Simulation summary

cubic KLi₃O₂ (potassium lithium oxide) (Pn3̄m, no. 224) / DFT (LDA) (remark: doubtful: the cell and its end members may not have kept one structure) / energy of mixing ΔE_mix (reference states: Li₂O and K₂O, both in space group Fm3̄m) 428.3 meV per atom